Simulation summary

compound; symmetry; functional; remark; energy relative to the composition-weighted average of Ga5AlN3As3 and In5AlN3As3 in their P31m forms [meV/atom]
In3Ga2AlN3As3; Cm, No. 8; BLYP; doubtful: it includes the strain energy of another functional's geometry; -75.63
InGa4AlN3As3; P3, No. 143; BLYP; doubtful: it includes the strain energy of another functional's geometry; -66.50